interstitial H near the interface of amorphous HfO2 on amorphous InGaZn4O7, 1.8 Å into the amorphous HfO2 from interface 1, bonded to 1 O at charge +1, bonded to 1 Ga + 1 Zn at charge -1
functional: HISS
remark: one site in one model; shallow levels aren't counted
lowest-formation-energy charge state across the whole amorphous InGaZn4O7 band gap: 1 e

Sn_Zn point defect close to the interface of amorphous Al2O3 on amorphous InGaZn4O7, 2.3 Å into the amorphous InGaZn4O7 from interface 1
functional: TASK
remark: one site in one model; shallow levels aren't counted
lowest-formation-energy charge state across the whole amorphous InGaZn4O7 band gap: 2 e